| compound | space group | case | functional | remark | top zone-centre optical mode [cm⁻¹] |
|---|---|---|---|---|---|
| tetragonal ordered Si0.125Ge0.875 | P-4m2 | -3% [110] uniaxial strain | PET-OMAD-S (machine-learned potential) | without LO-TO splitting | 387 |
| tetragonal Cl4Cs2Yb | I4/mmm | (001)-plane biaxial strain: -0.75% | LDA | without LO-TO splitting | 290 |
| rhombohedral F6MoPb | R-3 | - | SevenNet-0 (machine-learned potential) | without LO-TO splitting | 551 |
| tetragonal ordered Cs1.5Rb0.5Se | P-4m2 | - | optPBE-vdW | without LO-TO splitting | 103 |
| B2 RuTi | - | shear strain of +2.25% between the [001] and [110] directions | GGA-PBEsol | without LO-TO splitting | 236 |
| B2 RhAl | Pm-3m | +1% biaxial strain in the (111) plane | optPBE-vdW | without LO-TO splitting | 277 |
| tetragonal RuSn2 | I4/mcm | (100)-plane biaxial strain: -1.6% | GGA-PBEsol | without LO-TO splitting | 248 |
| tetragonal Ir2RhV | P4/mmm | (110)-plane biaxial strain: -2% | HSE | without LO-TO splitting | 260 |
| tetragonal IrNiW2 | P4/mmm | - | GGA-PBEsol | without LO-TO splitting | 214 |
| trigonal Ta4W5 | P-3m1 | - | HSE | without LO-TO splitting | 201 |
| tetragonal Au3Bi2Sn | I4/mmm | - | GGA-PBEsol | without LO-TO splitting | 122 |
| orthorhombic MgN4NiTh2 | Pmm2 | - | HSE | without LO-TO splitting | 610 |